DFT results

crystal & symmetry & system & method & remark & isotropic ⁶¹Ni hyperfine coupling a [MHz] \\
\hline
BN & F-43m & Ni on B's site, charge 0, spin 3/2, about Td symmetry, nucleus: Ni with 4 N at 1.79 Å, part of the defect and with the most spin & DD-PBE0 on HSE06 geometries & transition-metal guests' couplings missed their lab check; much of the isotropic part may be the PAW potential's error; the orbital term is left out, and may be large & 52.6 \\